{"compound": "C₆H₂Cl₄InN₂S₄", "space_group": "Cmcm, #63", "method": "r²SCAN+rVV10", "field gradient Vzz (In) [×10²¹ V/m²]": -9.32, "field gradient's asymmetry (In)": 0.73, "quadrupole coupling size (In) [MHz]": 174, "highest NQR line (In) [MHz]": 27.7, "field gradient Vzz (N) [×10²¹ V/m²]": 6.42, "field gradient's asymmetry (N)": 0.48}
{"compound": "CsUTaS₆", "space_group": "P312, #149", "method": "r²SCAN+rVV10", "field gradient Vzz (Ta) [×10²¹ V/m²]": -10.5, "field gradient's asymmetry (Ta)": 0.00, "quadrupole coupling size (Ta) [MHz]": 805, "highest NQR line (Ta) [MHz]": 173, "field gradient Vzz (S) [×10²¹ V/m²]": 2.60, "field gradient's asymmetry (S)": 0.53}
{"compound": "Tl4Pa3NbO12", "space_group": "Im-3m", "method": "r²SCAN", "field gradient Vzz (Tl) [×10²¹ V/m²]": -2.69, "field gradient's asymmetry (Tl)": 0.00, "field gradient Vzz (Pa) [×10²¹ V/m²]": 11.1, "field gradient's asymmetry (Pa)": 0.00, "field gradient Vzz (Nb) [×10²¹ V/m²]": 0.00}
{"compound": "perovskite cadmium titanate", "space_group": "Pnma, #62", "method": "r²SCAN", "field gradient Vzz (Cd) [×10²¹ V/m²]": -5.71, "field gradient's asymmetry (Cd)": 0.31, "field gradient Vzz (Ti) [×10²¹ V/m²]": 0.67, "field gradient's asymmetry (Ti)": 0.47, "quadrupole coupling size (Ti) [MHz]": 3.99, "highest NQR line (Ti) [MHz]": 0.836}
{"compound": "Sr₂Zn₃Ga₄Al", "space_group": "P4̄m2, #115", "method": "r²SCAN", "field gradient Vzz (Sr) [×10²¹ V/m²]": 2.48, "field gradient's asymmetry (Sr)": 0.20, "quadrupole coupling size (Sr) [MHz]": 18.3, "highest NQR line (Sr) [MHz]": 3.04, "field gradient Vzz (Al) [×10²¹ V/m²]": -1.46, "field gradient's asymmetry (Al)": 0.00}
{"compound": "CaNi₂P₂", "space_group": "P4/nmm, #129", "method": "r²SCAN", "field gradient Vzz (Ca) [×10²¹ V/m²]": 0.49, "field gradient's asymmetry (Ca)": 0.00, "quadrupole coupling size (Ca) [MHz]": 0.486, "highest NQR line (Ca) [MHz]": 0.104}
{"compound": "Sn₂P₂Se₆ (tin selenohypodiphosphate)", "space_group": "P2₁/c, #14", "method": "r²SCAN+rVV10", "field gradient Vzz (Sn) [×10²¹ V/m²]": -6.99, "field gradient's asymmetry (Sn)": 0.52, "field gradient Vzz (P) [×10²¹ V/m²]": 0.70, "field gradient's asymmetry (P)": 0.41}
{"compound": "C12H17NOZn", "space_group": "P-1", "method": "r²SCAN+rVV10", "field gradient Vzz (N) [×10²¹ V/m²]": 4.69, "field gradient's asymmetry (N)": 0.58, "quadrupole coupling size (N) [MHz]": 2.32, "highest NQR line (N) [MHz]": 2.07, "field gradient Vzz (Zn) [×10²¹ V/m²]": -17.0, "field gradient's asymmetry (Zn)": 0.36}
{"compound": "CaIrZnAl", "space_group": "Cmc2₁, #36", "method": "r²SCAN", "field gradient Vzz (Ca) [×10²¹ V/m²]": -4.02, "field gradient's asymmetry (Ca)": 0.87, "quadrupole coupling size (Ca) [MHz]": 3.96, "highest NQR line (Ca) [MHz]": 0.779, "field gradient Vzz (Zn) [×10²¹ V/m²]": 5.83, "field gradient's asymmetry (Zn)": 0.55}
{"compound": "KAcSnBr₆", "space_group": "P4₂nm, #102", "method": "r²SCAN+rVV10", "field gradient Vzz (K) [×10²¹ V/m²]": 0.42, "field gradient's asymmetry (K)": 0.18, "quadrupole coupling size (K) [MHz]": 0.611, "highest NQR line (K) [MHz]": 0.307, "field gradient Vzz (Ac) [×10²¹ V/m²]": 9.20, "field gradient's asymmetry (Ac)": 0.75}
{"compound": "C₃₆H₂₈CuN₂O₂", "space_group": "P1̄, #2", "method": "r²SCAN+rVV10", "field gradient Vzz (N) [×10²¹ V/m²]": -3.79, "field gradient's asymmetry (N)": 0.94, "quadrupole coupling size (N) [MHz]": 1.87, "highest NQR line (N) [MHz]": 1.85, "field gradient Vzz (Cu) [×10²¹ V/m²]": 2.65, "field gradient's asymmetry (Cu)": 0.66}
{"compound": "YAg₂Zn₁₀", "space_group": "Fmmm, #69", "method": "r²SCAN", "field gradient Vzz (Y) [×10²¹ V/m²]": 1.76, "field gradient's asymmetry (Y)": 0.78, "field gradient Vzz (Ag) [×10²¹ V/m²]": 4.90, "field gradient's asymmetry (Ag)": 0.47}
{"compound": "BaAgF₄", "space_group": "C2/c, #15", "method": "r²SCAN", "field gradient Vzz (Ag) [×10²¹ V/m²]": -6.71, "field gradient's asymmetry (Ag)": 0.14, "field gradient Vzz (Ba) [×10²¹ V/m²]": 5.56, "field gradient's asymmetry (Ba)": 0.43, "quadrupole coupling size (Ba) [MHz]": 31.7, "highest NQR line (Ba) [MHz]": 16.3}
{"compound": "Cs₄(HSeO₄)₂(H₃AsO₄)(SeO₄)", "space_group": "P2₁, #4", "method": "r²SCAN", "field gradient Vzz (As) [×10²¹ V/m²]": -9.16, "field gradient's asymmetry (As)": 0.12, "quadrupole coupling size (As) [MHz]": 68.9, "highest NQR line (As) [MHz]": 34.5}
{"compound": "ZrTaTe₄", "space_group": "C2/m, #12", "method": "r²SCAN+rVV10", "field gradient Vzz (Zr) [×10²¹ V/m²]": -6.01, "field gradient's asymmetry (Zr)": 0.25, "quadrupole coupling size (Zr) [MHz]": 25.6, "highest NQR line (Zr) [MHz]": 7.57, "field gradient Vzz (Ta) [×10²¹ V/m²]": -16.4, "field gradient's asymmetry (Ta)": 0.34}
{"compound": "Pd12Cu6Se", "space_group": "R-3", "method": "r²SCAN", "field gradient Vzz (Cu) [×10²¹ V/m²]": 0.53, "field gradient's asymmetry (Cu)": 0.82, "quadrupole coupling size (Cu) [MHz]": 2.79, "highest NQR line (Cu) [MHz]": 1.55, "field gradient Vzz (Se) [×10²¹ V/m²]": 4.20, "field gradient's asymmetry (Se)": 0.00}